Calculations on Rb2GeClIBr2 (Immm) with r2SCAN (remark: doubtful: the cell and its end members may not have kept one structure) yield an energy of mixing from Rb2GeClBr3 and Rb2GeClI3 in the Immm structure of 30.18 meV/atom.